Computed values

With band alignment in G0W0 (on r²SCAN's bands), we obtain for the MgBe2Te3(1 0 0) surface (space group Cmc2_1) (against: water) an IP (G0W0) of 6.66 eV, a G0W0 electron affinity of 2.88 eV, a CBM energy above the H⁺/H₂ redox level at pH 7 (G₀W₀) of 1.14 eV, an O₂/H₂O redox energy at pH 7 relative to the G0W0 quasiparticle VBM of 1.40 eV and a min(HER margin, OER margin) at pH = 7 (G0W0, lowest-energy facet) of 1.14 eV. Calculations on ordered Ag2MgIn0.125Ga0.875F7 (space group C2/m) with r²SCAN yield a ρ_calc of 5.20 g/cm3, an E_hull (compound itself excluded from the hull) of 2 meV per atom and a cohesive energy (E_coh) of 4.04 eV/atom. Calculations on the (11-2) surface of Sr4GeN4 (space group P21/c) with r²SCAN yield a specific surface energy of 0.77 J/m². Calculations on the AgCu2SbSe4(1 0 3) surface (space group I-42m) with r²SCAN+rVV10 yield a specific surface energy of 0.48 J/m². Calculations on Y3Sb2Te (space group Immm) with r²SCAN+rVV10 yield a formation energy of -1.51 eV/atom. With r²SCAN+rVV10, we obtain for GeSb4Se7 (space group P-3m1) a ρ_calc of 5.84 g/cm3, an E_hull (compound itself excluded from the hull) of 24 meV per atom and a cohesive energy (E_coh) of 3.09 eV/atom. Calculations on Ti3InO (space group Cmcm) with r²SCAN+rVV10 yield a ρ_calc of 6.19 g/cm3, an E_hull (compound itself excluded from the hull) of 25 meV per atom, a cohesive energy (E_coh) of 5.36 eV/atom and a N(EF) of 0.52 per eV per atom. With HSE06 with spin-orbit coupling, we obtain for ordered CuIn0.5Al0.5SeS (space group P1) a calculated energy band gap of 1.77 eV.